DFT results

1. Pd1 Pt3(0001) surface (#194), film thickness 7.0 Å: LDA (remark: doubtful: it includes the strain energy of another functional's geometry) surface energy 1.80 J/m2
2. Mo3 Ta5 (#25), tungsten on the molybdenum site (next to 2 Mo and 6 Ta), 1 out of 12: HSE06 density of states within about 0.4 eV of the Fermi level 0.735 states/eV per atom
3. Pd8Ge (I4/mmm), neutral Ge-on-Pd antisite (next to 2 Ge and 10 Pd), 27-atom cell, Pd-rich: PET-OMAD-S (machine-learned potential) formation energy 0.13 eV
4. La4Ag3Sn (I4/mmm), (100) surface, 13.5 Å film: HSE06 (remark: doubtful: it includes the strain energy of another functional's geometry) surface energy 0.77 J/m2
5. Ta3W13 (Amm2): MACE-MPA-0 (machine-learned potential) volume 16.4 Å³/atom
6. As2 Ba1 Pt2(100) surface (#139), film thickness 6.7 Å: r2SCAN surface energy 0.85 J/m2
7. Y2TeSe (P63/mmc), (11-20) surface, 8.2 Å film: r2SCAN work function 2.99 eV
8. As1 B4 P3(112̄0) surface (#156), film thickness 4.8 Å: r2SCAN electron affinity 5.51 eV
9. α-AgVO₃(001) surface, film thickness 7.9 Å: PBEsol electron affinity 5.19 eV
10. WPd4 (R-3m), (10-11) surface, 9.5 Å film: r2SCAN surface energy 1.99 J/m2
11. NbWMo6 (P4/mmm): HISS density of states within about 0.4 eV of the Fermi level 0.355 states/eV per atom
12. InGaSe2 (P-6m2): r2SCAN+D3(BJ) lattice constant a 3.883 Å, lattice constant c 33.03 Å
13. Ge1 Mn1 Rh1 Ru1 (#216): v2-sregTM density of states within about 0.4 eV of the Fermi level 0.525 states/eV per atom, spin polarisation near the Fermi level 90.72 %, largest spin moment on one atom 3.380 μB
14. Fe1 Pt1 Ru1 V1 (#47), neutral antisite vanadium on the iron sublattice, cell size N_atoms = 32: r2SCAN (remark: doubtful) mean outward shift of the defect site's first shell of neighbours 0.013 Å, largest shift of a host atom 0.175 Å
15. Al2 O1 Sc6 (#225), nitrogen on the oxygen site, 1 out of 4: PBEsol density of states within about 0.4 eV of the Fermi level 0.908 states/eV per atom
16. Al2 C2 Cr1 Nb3 (#156): PBEsol lattice constant a 3.039 Å, lattice constant c 13.48 Å, density 6.297 g/cm³, mean distance to the nearest neighbour 2.265 Å, shortest distance between two atoms 1.984 Å
17. Mn1 Pt6 Ti5 (#71): PBEsol volume 14.7 Å³/atom
18. langasite Ba₃Fe₃Si₂TaO₁₄, neutral native iron interstitial, supercell size: 46 atoms, reference: pure elements: r2SCAN+rVV10 (remark: not the ground state) formation energy 1.24 eV
19. Ni2 P1 Si1 Y1(100) surface (#107), film thickness 7.7 Å: r2SCAN surface energy 1.84 J/m2
20. Si1 Ta2(100) surface (#140), film thickness 9.2 Å: r2SCAN surface energy 3.38 J/m2
21. B2 Ga2 In1 Sb5 (#8), neutral antisite antimony on the boron sublattice (site 2 of 2), cell size N_atoms = 30: r2SCAN density of states within about 0.4 eV of the Fermi level 0.158 states/eV per atom
22. HfSeTe (F-43m), (001) surface, 10.9 Å film: MS-PBEl (remark: doubtful: the gap is so narrow that the bands may be crossed or inverted) calculated smallest direct gap 0.128 eV
23. Bi1 Cu2 In1 Se4 (#121), neutral selenium-site vacancy, supercell size: 32 atoms, reference: pure elements: r2SCAN formation energy 1.72 eV
24. Nb₂AlC MAX phase, iron on the aluminum site, 12.5% Fe-doped: mBEEF (remark: doubtful) net spin moment of the cell 3.271 μB
25. Ta5Rh (P4/mmm), Sn substituting for Ta (site 2 of 3), 1 in 20: r2SCAN substitution energy -0.06 eV
26. Co1 Ni1(100) surface (#62), film thickness 8.5 Å: AM05 net magnetic moment 1.22 μB/atom
27. Mg1 N4 Nb2 Sc1 (#10): AM05 density of states within about 0.4 eV of the Fermi level 0.349 states/eV per atom
28. Cr2 Mn3 V4(112̄0) surface (#164), film thickness 8.0 Å: PBEsol surface energy 3.35 J/m2
29. Ga1 In1 Te3(010) surface (#14), film thickness 8.1 Å: MS2 electron affinity 4.22 eV
30. Al9 Ga14 In1 N15 P9 (#157): HSE06 density of states within about 0.4 eV of the Fermi level 0.042 states/eV per atom
31. TiNb2Ga4 (I4/mmm), V substituting for Ti, 1 in 4: r2SCAN density of states within about 0.4 eV of the Fermi level 0.404 states/eV per atom, spin polarisation near the Fermi level 7.07 %, net spin moment of the cell 1.436 μB, largest spin moment on one atom 2.393 μB
32. Ag3 Nb4 (#191): PET-OMat-S (machine-learned potential) volume 18.1 Å³/atom